First-principles data

compound  system  method  remark  result
gaseous Sn(NEtMe)  name: (ethylmethylamido)tin  binary-encounter-Bethe (BEB) theory on Hartree-Fock orbitals with an ωB97M-V threshold  not checked against measurements  electron-impact ionization rate coefficient (Maxwellian electrons, kT = 2 eV) 1.7e-15 m³/s; electron-impact ionization rate coefficient (Maxwellian electrons, kT = 3 eV) 7.8e-15 m³/s; electron-impact ionization rate coefficient (Maxwellian electrons, kT = 5 eV) 3.3e-14 m³/s; electron-impact ionization rate coefficient (Maxwellian electrons, kT = 10 eV) 1.3e-13 m³/s
benzotriazole adsorbed on bare anatase TiO2(101)  coverage 0.86 per nm², intact  r2SCAN+rVV10  -  shortest bond from adsorbate N to surface Ti 2.28 Å; shortest hydrogen bond (N-H···O, from the adsorbate's H to the acceptor) 1.70 Å; largest change in N-H bond length on adsorption 0.031 Å; largest change in N-N bond length on adsorption -0.014 Å; largest change in C-N bond length on adsorption -0.011 Å
bare W(110)  tetraisopropoxohafnium adsorbed on a full inhibitor layer of bis(dimethylamino)dimethylsilane (bound by SiMe2(NMe2)2 → SiC4H12N* + C2H6N*; 1.3 per nm²), less one molecule per cell,, 1.48 nm² cell, gas at 10 Pa  transition-state theory on rev-vdW-DF2//r2SCAN+rVV10  not checked against measurements; with estimated vibrations  log10 of the equilibrium fractional coverage by the intact molecule, ignoring reactions (250 °C) 0.0
bare, unpassivated amorphous InGaZnO4  surface O atom (bonded to H and 2 Ga; 0.4 Å below the adsorbate-free surface's top heavy atom) beside reacted EtSH (split into C2H5S (on Zn) and H (on O)), coverage 0.86 per nm²  r2SCAN+rVV10  one small patch, and a learned potential made the glass; other products may be lower  bond length O-H 0.97 Å; shortest bond length O-Ga 1.95 Å; longest bond length O-Ga 1.96 Å